Calculated properties

With r2SCAN+rVV10//rev-vdW-DF2, we obtain for the elementary step AlH(CH₃)₂* → AlH(CH₃)* + CH₃* on the Al/Ni termination of NiAl(110) in the presence of 22.4 preadsorbed Ni atoms/nm² (0.94 nm² cell) (remark: the same calculation in rev-vdW-DF2 missed its lab check on clean surfaces' barriers; the surface itself rearranges; may include the slab's own magnetism; the program warned about an electronic state; the layer rearranges into a higher form than its reference, and a lower one may exist; an adsorbed state may be short-lived; it may split as it lands) an activation barrier from the adsorbed reactant of 0.33 eV.
With r2SCAN, we obtain for a Zn atom (bonded to 5 O; to 4 O without the defect; 2.62 Å from the defect) at interstitial H (charge -1; as a hydroxyl; nearest metals Zn at 2.2 Å, Zn at 2.5 Å, Zn at 2.6 Å, In at 2.8 Å and In at 2.9 Å) in a-InZnO (In:Zn = 1:2) (remark: such values missed their lab check; a learned potential made the glass; it may ionize in a larger cell; metals trap two of the electrons, and in HSE06 such forms are almost never as stable as charge +1) a quadrupole coupling C_Q of ⁶⁷Zn of 15.9 MHz and a field-gradient asymmetry η of 0.76.
With r2SCAN on HSE06 geometries, we obtain for a potassium interstitial defect neighboring a carbon atom occupying an oxygen lattice site in low quartz (silicon dioxide) (charge 0, spin 1/2, about C1 symmetry, nucleus: K with 8 O at 2.48 to 3.01 Å, part of the defect, 4.96 Å from the atom with the most spin) (remark: the isotropic part lacks core polarization) an isotropic ³⁹K hyperfine coupling a of -0.06 MHz and an axial ³⁹K hyperfine coupling b (A∥ = a + 2b) of 0.03 MHz.
Calculations on Os impurity in ScAl in Pm-3m (rich limits set by the pure elements or spontaneous vacancies, ignoring other compounds) with RPBE on r2SCAN geometries (remark: the same calculation in r2SCAN missed its lab check; this route is in doubt) yield an equilibrium activation energy of diffusion by Sc vacancies, from its most stable site (Sc-rich) of 4.37 eV and an equilibrium activation energy of diffusion by Sc vacancies, from its most stable site (Al-rich) of 1.77 eV.
With PBEsol on HSE06 geometries, we obtain for Sc on Al's site next to Ti on Al's site in wurtzite AlN in P63mc (charge -1, spin 1, about Cs symmetry, nucleus: Ti with 4 N at 2.03 to 2.22 Å, part of the defect and with the most spin) (remark: not checked against measurements) a quadrupole coupling eQVzz/h of ⁴⁷Ti of 15.5 MHz.
Calculations on interstitial C next to interstitial O in 4H-SiC in P63mc (net spin 1 μB at charge +1 and 0 μB at charge 0) with HISS (remark: such values missed their lab check) yield a vertical emission energy if radiative (electron capture at charge +1) of 0.63 eV, a vertical photoionization energy (electron release from charge 0) of 2.30 eV, a vertical emission energy if radiative (hole capture at charge 0) of 1.38 eV and a vertical photoionization energy (hole release from charge +1) of 3.05 eV.
With r2SCAN+rVV10, we obtain for a free-standing (111) film of 5 cation layers cut from polar orthorhombic (Pca21) HfO2 (polar axis c, with 4 × (O replaced by NH) on each face per 45 Å² cell) (remark: not checked against measurements; includes the effect of the field from its faces' net charge) an excess stress per face perpendicular to the cell's 7.11 Å edge (positive if tensile) of 2.20 N/m and a magnitude of the shear excess stress per face along the cell's 7.11 Å edge of 0.26 N/m.
With r2SCAN+rVV10, we obtain for the band of the Zr-Cl stretch of Cl bonded to Zr (one mode per cell) at the reacting site before the step O-ZrCl3* + H2O → O-ZrCl2(OH)* + HCl (earlier: ZrCl4 binds at O-H and loses Cl as HCl) on amorphous InGaZnO4 with 6.9 OH per nm² (1.2 nm² cell) (remark: not checked against measurements; one small patch, and a learned potential made the glass; other bonds also changed, which the equation doesn't show) an infrared intensity (per cell, field normal to the surface) of 55 km/mol.
Measurements on Y2O3 (Ia-3) find a = 10.6 Å (bixbyite, phase in directionally solidified NiO-Y2O3 eutectic, X-ray diffraction). With RPBE, we obtain for Y2O3 in Ia-3 (bixbyite-type structure) a lattice constant a of 10.743 Å.
Calculations on Mg on Ti's site next to interstitial H in rutile TiO2 in P42/mnm (charge 0, spin 1/2, about C1 symmetry) with DD-PBE0 on HSE06 geometries (remark: this charge is never the stable one) yield a net spin on all the H atoms of 0.00 electrons, a net spin on all the Mg atoms of 0.00 electrons, a net spin on all the O atoms of 1.06 electrons and a net spin on all the Ti atoms of -0.06 electrons.
Calculations on a surface Ir atom (bonded to 9 Ir, and to I of the adsorbate; 1.2 Å below the adsorbate-free surface's top heavy atom; one of 3 alike) beside intact adsorbed TiI4 on (2×2)-O_fcc/Ir(111) at θ_O = 0.25 (coverage 0.98 per nm²) with r2SCAN+rVV10 (remark: at best metastable, as a reacted form is lower; a bond of the surface opens) yield a shortest bond length Ir-Ir of 2.67 Å, a longest bond length Ir-Ir of 2.78 Å and a bond length Ir-I (to the adsorbate) of 2.76 Å.
Calculations on Al(100) + 3.1 Br/nm² (adsorbed on the bare surface) (1.27 nm² cell) with r2SCAN+rVV10 (remark: a rebuilt layer, which a real surface needn't reach) yield a mean Bader charge (added Br bonded to 2 Al) of -0.84 e and a mean Br-Al bond length (added Br bonded to 2 Al) of 2.516 Å.